- rhombohedral Rb2KVI6 (space group R-3, no. 148): r²SCAN+U+rVV10 cell volume per atom 42.3 Å³/atom
- Mg2Co5GaB2 (space group P4/mbm): DFT (r2SCAN) cell volume per atom 10.5 Å³/atom
- rhombohedral CaSc3Pd4 (space group R-3m, no. 166): DFT (r2SCAN) cell volume per atom 18.8 Å³/atom
- trigonal BaMgHgCl6 (space group P312, no. 149): r²SCAN+rVV10 cell volume per atom 28.4 Å³/atom
- orthorhombic Y5Zn2Se2 (space group Cmce, no. 64): DFT (r2SCAN) cell volume per atom 24.3 Å³/atom
- monoclinic MnTaO4 (space group P2/c, no. 13): r²SCAN+U cell volume per atom 11.0 Å³/atom
- Sr2Ag3In (space group Cm): DFT (r2SCAN) cell volume per atom 26.6 Å³/atom
- rhombohedral K3Pu3SnSe8 (space group R-3m, no. 166): r²SCAN+rVV10 cell volume per atom 31.1 Å³/atom
- triclinic Bi2MnFeO6 (space group P1, no. 1): r²SCAN+U cell volume per atom 12.6 Å³/atom
- C16H17NO3S2 (space group P-1): r²SCAN+rVV10 cell volume per atom 9.5 Å³/atom
- tetragonal Ti2Fe2Ir2ZnAl (space group P-4m2, no. 115): DFT (r2SCAN) cell volume per atom 13.4 Å³/atom
- tetragonal Hf2MoSn (space group P4/mmm, no. 123): DFT (r2SCAN) cell volume per atom 19.8 Å³/atom